At the rev-vdW-DF2 level, Al(CH3CH(CH2)CH3)2(Me-amd) adsorbed on Al-terminated RuAl(100) (Me-amd: N,N'-dimethylacetamidinate) (remark: this method missed its lab check on binding energies) shows a harmonic free energy of adsorption at 10 Pa and 200 °C of -0.19 eV and a harmonic free energy of adsorption at 10 Pa and 300 °C of 0.16 eV.

According to r²SCAN+rVV10//rev-vdW-DF2, Al(iPr-amd)(C2H5)2 on the Al-terminated NiAl(100) surface (iPr-amd: N,N'-diisopropylacetamidinate) (remark: the same calculation in rev-vdW-DF2 missed its lab check on binding energies; a bond is so stretched that an adsorbate may be little more than its pieces) has a harmonic free energy of adsorption at 10 Pa and 200 °C of -0.68 eV, a harmonic free energy of adsorption at 10 Pa and 300 °C of -0.31 eV and a harmonic free energy of adsorption at 10 Pa and 400 °C of 0.06 eV.

At the optB88-vdW//rev-vdW-DF2 level, AlCpCl2 adsorbed on Al-terminated D023-ZrAl3(110) (remark: the same calculation in rev-vdW-DF2 missed its lab check on binding energies) shows a harmonic free energy of adsorption at 10 Pa and 200 °C of -0.98 eV, a harmonic free energy of adsorption at 10 Pa and 300 °C of -0.71 eV and a harmonic free energy of adsorption at 10 Pa and 400 °C of -0.44 eV.